Simulation summary

At the PBE0-1/3 level, an Ir_Ca center in CaV2O5 (P21/m, no. 11) (1 in every 4 substituted) shows a computed largest eigenvalue gap in the neighborhood of the Fermi level of 2.142 eV, a computed HOMO-LUMO gap of 2.142 eV, a net spin magnetization integrated over the cell of 1 μ_B and a maximum spin magnetic moment on a single atom of 1.033 μ_B. At the HSE level, a (110) film of SrLa4Ag5 (about 8 Å thick) shows a computed band gap of 0.0 eV. At the r²SCAN level, a (10-11) slab of Au2AgZn4 (R-3m, no. 166) (11.1 Å thick) shows a surface formation energy of 1.1 J m⁻². According to GGA-PBEsol, a Ta_Zr center in Zr2FeAl3 (R-3m, no. 166) (1 in every 8 substituted) has a substitution energy E_sub of 0.6 eV. At the HSE level, a (1 0 0) slab of CaBiS2Cl (C2/m, no. 12) (6.6 Å thick) shows an E_vac − E_CBM of 3.7 eV. At the r²SCAN+rVV10 level, a (0 0 1) slab of TiMnSb (P4/nmm, no. 129) (12.1 Å thick) shows a computed band gap of 0.0 eV. According to HISS, a (101) film of ScAgAs2 (about 11 Å thick (on the ordered crystal's own axes)) has a computed band gap of 0.0 eV. At the HSE level, Ta2NbGe2 (P4/mbm, no. 127) (remark: doubtful: it includes the strain energy of another functional's geometry) shows a heat of formation of -0.4 eV per atom. According to SevenNet-0 (machine-learned potential), Ti substituting for Fe (15-fold site) in Fe5Si3 (P63/mcm) (1 in 20) has a substitution energy E_sub of -1.6 eV. At the r²SCAN+SOC level, a neutral Rh_Pt center in RhPt3Al4 (R3, no. 146) (pure-element reservoirs, 32-atom supercell) (remark: doubtful: it includes the strain energy of another functional's geometry) shows a formation energy E_f of 0.2 eV. At the r²SCAN level, a (10-10) slab of PdNi2Au3Sn6 (P-3m1, no. 164) (3.6 Å thick) shows a surface formation energy of 0.8 J m⁻². According to HSE, a neutral Ta_Nb center in TaNbW6 (Cmmm, no. 65) (calculated in a cell of 32 atoms) has a density of states within about 0.4 eV of the Fermi energy of 0.333 states/eV per atom. According to GGA-PBEsol, a Bi_Pb center in PbCdSe2 (P63mc, no. 186) (1 in every 8 substituted) has a computed largest eigenvalue gap in the neighborhood of the Fermi level of 0.741 eV and a computed HOMO-LUMO gap of 0.000 eV. At the LAK level, NaInSe2 (R-3m) shows a computed lowest direct band-gap energy E_dir of 2.018 eV. According to GGA-PBEsol, a neutral V_Pd center (site 1 of 3) in La3Pd4 (R-3, no. 148) (calculated in a cell of 28 atoms) has a density of states within about 0.4 eV of the Fermi energy of 0.648 states/eV per atom. At the HSEsol level, a (0 1 0) slab of KAuSe (Cmcm, no. 63) (8.1 Å thick) shows a computed lowest direct band-gap energy E_dir of 2.929 eV. According to BEEF-vdW, a neutral V_Be center (10-fold site) in Be17Ta2 (R-3m, no. 166) (38-atom supercell, Ta-rich conditions) (remark: doubtful: it includes the strain energy of another functional's geometry) has a formation energy E_f of 1.3 eV. At the GGA-PBEsol level, Pd5Se4 (P21/c) shows a cell length a of 6.618 Å, a cell length b of 4.580 Å, a unit-cell parameter c of 11.07 Å, a theoretical density of 8.579 g/cm^3, a mean nearest-neighbour distance of 2.421 Å and a β (conventional cell) of 101.9 degrees. According to r²SCAN+SOC, Sr3RhIn3Sn2 (P-62m, no. 189) has a density of states within about 0.2 eV of the Fermi energy of 0.625 states/eV per atom. According to HSE, a Si_Ga center (site 1 of 2) in In3GaO6 (R-3, no. 148) (1 in every 4 substituted) (remark: doubtful: it includes the strain energy of another functional's geometry) has a substitution energy E_sub of -1.1 eV. At the GGA-PBEsol level, MgZr5Zn4 (P4/mmm, no. 123) shows a heat of formation of -0.2 eV per atom. At the HSE level, a neutral P-on-Ga antisite (next to 4 As) in Ga2Al5PAs6 (Cm) (28-atom cell, from the pure elements) (remark: doubtful: it includes the strain energy of another functional's geometry) shows a formation energy E_f of 3.0 eV. At the LDA level, K2Li2TiS4 (P1) (remark: doubtful) shows an orientationally averaged effective hole mass (harmonic average) of 2.332 m₀. At the HISS level, the (010) surface of Mg2AgInSe4 (Cm) (4.3 Å film) shows a VBM depth below vacuum of 6.7 eV. According to GGA-PBEsol, a (10-11) slab of Mg6Pt2Ag (P-3m1, no. 164) (7.2 Å thick) has a work function Φ of 3.5 eV. At the GAM level, a Sn_In center (next to 4 As) in In4AlN2As3 (Cm, no. 8) (1 in every 12 substituted) shows a substitution energy E_sub of -0.1 eV. According to GGA-PBEsol, a (0 0 1) slab of La3Ni2Si3 (Cmcm, no. 63) (7.6 Å thick) has a surface formation energy of 1.4 J m⁻². According to HISS+SOC, Cs2RuO2Cl4 (I4/mmm, no. 139) has a computed band gap of 4.0 eV. According to HSE, trirutile Ta2VO6 (remark: not the ground state) has a computed largest eigenvalue gap in the neighborhood of the Fermi level of 1.266 eV, a computed HOMO-LUMO gap of 1.266 eV and a maximum spin magnetic moment on a single atom of 2.550 μ_B. According to HSE, Rb3WO3F3 (R3, no. 146) has a cell length a of 6.507 Å and a unit-cell parameter c of 15.95 Å. At the HSE level, a (1 0 0) slab of In2Ga2S5Se (C2, no. 5) (9.3 Å thick) (remark: doubtful: the cells may differ in a second way, such as a distortion that only some of them made, so their differences needn't come from the stated change) shows a surface formation energy of 0.0 J m⁻². At the LDA level, MgZnO2 (Pmmn, no. 59) (remark: doubtful: it includes the strain energy of another functional's geometry) shows a heat of formation of -2.5 eV per atom.